r²SCAN+rVV10 run on α-Al(100) on a hexagonal copper scandium oxide (11-20) substrate finished: minimum distance across the interface d_min = 1.79 Å, interface dipole (ID) = 1.73 eV
r²SCAN+rVV10 run on Fm-3m InTe(100) on Fm-3m KCl(100), fit 2 (remark: this method failed a lab check: work of separation) finished: work of interfacial separation = 0.222 J/m²
r2SCAN meta-GGA run on epsilon-InNi finished: rigidity modulus = 59 GPa, elastic modulus (E) = 152 GPa
r²SCAN+rVV10 with HSE06 band edges run on tetragonal yttrium phosphate (110) covered by bcc molybdenum(100) (remark: this method failed a lab check: a barrier's change between two metals on one substrate) finished: electron barrier height = 2.65 eV, hole barrier height = 5.22 eV
r²SCAN+rVV10 run on cubic rubidium fluoride (100) on a cubic copper tantalum selenide (100) substrate finished: minimum distance across the interface d_min = 1.89 Å
r²SCAN+rVV10 with HSE06 band edges run on rhombohedral cadmium cyanamide (01-12)/cubic carbon(100) finished: valence band offset Ev(CdCN2) − Ev(C) = -0.256 eV, conduction band offset Ec(CdCN2) − Ec(C) = -1.96 eV
r²SCAN+rVV10 with HSE06 band edges run on cubic strontium fluoride (111)/trigonal tin disulfide (0001) finished: valence band offset Ev(SrF2) − Ev(SnS2) = -1.96 eV, conduction band offset Ec(SrF2) − Ec(SnS2) = 4.83 eV
r²SCAN+rVV10 run on single-layer indium monoselenide in contact with platinum(111) finished: work of separation without relaxation = 0.944 J/m², interlayer distance = 2.43 Å, WF of the contact = 5.86 eV, vacuum level (VL) shift due to the added sheet = -1.12 eV
r2SCAN meta-GGA run on tetragonal MnN4Ti3 (I4/mmm) finished: ρ_calc = 5.57 g/cm^3, E_hull (compound itself excluded from the hull) = 18 meV/atom, cohesive energy (E_coh) = 6.15 eV/atom, Fermi-level density of states = 0.39 per eV per atom
r2SCAN meta-GGA run on MgNb4N3 (R-3m) finished: bulk elastic modulus = 230 GPa
r²SCAN+rVV10 with HSE06 band edges run on Fm-3m NdTe(100) on P63mc AlN(10-10) (remark: this method failed a lab check: a barrier's change between two metals on one substrate; 4f levels left out) finished: electron barrier height = 2.18 eV, hole barrier height = 3.46 eV
r²SCAN with HSE06 band edges run on Er3Si5 on silicon(110) (remark: 4f levels left out) finished: electron barrier height = 0.658 eV, hole barrier height = 0.461 eV
r²SCAN+rVV10 run on Fm-3m Ag(100) on Fm-3m TaN(100) finished: work of interfacial separation = 1.56 J/m², minimum distance across the interface d_min = 2.41 Å, contact potential difference Φ(Ag) − Φ(TaN) = 1.16 eV
r²SCAN+rVV10 with HSE06 band edges run on cubic cadmium telluride (110)/cubic SiC2N4(110) finished: valence band offset Ev(CdTe) − Ev(SiC2N4) = 1.70 eV, conduction band offset Ec(CdTe) − Ec(SiC2N4) = -2.57 eV
r²SCAN+rVV10 run on single-layer molybdenum diselenide in contact with zinc(0001) finished: work of separation without relaxation = 0.447 J/m², interlayer distance = 3.21 Å, WF of the contact = 4.31 eV, vacuum level (VL) shift due to the added sheet = 0.126 eV
r2SCAN meta-GGA run on hexagonal C4Ga2Ti9Zn3 (P-6m2) (remark: the magnetic order is undecided) finished: net magnetic moment μ = 0.1 μ_B/atom
r²SCAN+rVV10 run on cubic sodium chloride (110) on a perovskite potassium magnesium hydride (110) substrate, lattice match 3 finished: work of interfacial separation = 0.660 J/m², minimum distance across the interface d_min = 2.00 Å, interface dipole (ID) = -0.889 eV
r²SCAN+rVV10 with HSE06 band edges run on Pm-3m HoRh(100) on F-43m BAs(100), fit 2 (remark: this method failed a lab check: a barrier's change between two metals on one substrate; 4f levels left out) finished: electron barrier height = 1.23 eV, hole barrier height = 0.520 eV
r²SCAN+rVV10 run on cubic SrMg(110) on a rhombohedral alumina(0001) substrate (remark: this method failed a lab check: work of separation) finished: work of interfacial separation = 1.78 J/m²
r²SCAN+rVV10 run on Im-3m W(110) on P6/mmm YbSi2(11-20) finished: work of interfacial separation = 3.75 J/m², minimum distance across the interface d_min = 2.46 Å
r²SCAN+rVV10 run on Fm-3m Ca(111) on P63/mmc Ti2GaC(0001) finished: work of interfacial separation = 2.19 J/m², minimum distance across the interface d_min = 2.98 Å, contact potential difference Φ(Ca) − Φ(Ti2GaC) = -1.57 eV
r2SCAN meta-GGA run on orthorhombic CFe2ScSi (Cmcm) finished: net magnetic moment μ = 0.0 μ_B/atom
r²SCAN+rVV10 run on orthorhombic disilicon dinitride oxide (010) on a cubic silicon(111) substrate finished: minimum distance across the interface d_min = 1.77 Å
r²SCAN+rVV10 run on cubic calcium fluoride (110) on an orthorhombic calcium titanate (100) substrate, lattice match 2 finished: work of interfacial separation = 0.992 J/m², minimum distance across the interface d_min = 2.26 Å, interface dipole (ID) = -0.820 eV